Computed values

r²SCAN+rVV10 predicts that RbAgGa2Cl8 (P-3) has a ΔE(VB1–VB2) of 0.00 eV.

r²SCAN+rVV10 gives Cs5P2I2 (Cmce) a number of 5p electrons per cesium atom in filled states of 6.0, a DOS-weighted average of E − E_VBM over occupied Cs 5p states of -10.35 eV, a number of 3p electrons per phosphorus atom in filled states of 4.2, a DOS-weighted average of E − E_VBM over occupied P 3p states of -2.17 eV, a number of 5p electrons per iodine atom in filled states of 5.7 and a DOS-weighted average of E − E_VBM over occupied I 5p states of -4.08 eV.

HSE06 hybrid DFT gives Th3Sb2N2 (C2/m) a calculated bandgap of 0.1 eV.

r2SCAN meta-GGA predicts that Pd8SnAs2 (C2/m) has an absorption cross section per particle volume (C_abs/V) for a small sphere immersed in water, 400 to 700 nm of 20 μm²/μm³ and an absorption cross section per particle volume (C_abs/V) for a small sphere immersed in water, 700 to 1350 nm of 5.3 μm²/μm³.

r2SCAN meta-GGA gives Fe3InSn5 (P6/mmm) a modulus of the Fe atomic spin moment with SO coupling of 2.63 μ_B and a total spin magnetic moment with spin-orbit coupling of 7.26 μB per formula unit.

r2SCAN meta-GGA gives RbMnScSe3 (Cmcm) an average spin moment per Mn atom including induced moments of 4.85 μ_B.

r²SCAN+rVV10 shifted to the HSE06 gap gives CsTlTiBr6 (P312) a calculated onset energy in excess of the band gap E_g of 0.06 eV, a photon energy at which the direct absorption coefficient reaches 10 μm⁻¹ of 2.45 eV, an absorption coefficient at 589 nm from direct transitions of 0.00 per μm and a maximum theoretical PV efficiency for a 0.5-micrometer-thick absorber (direct absorption only) of 13.3 %.

r2SCAN meta-GGA predicts that Ba2AuZn5 (Cmcm) has a width of the hyperbolic frequency range of 0.00 eV and an interband ε_2 averaged over 800–2500 nm of 54.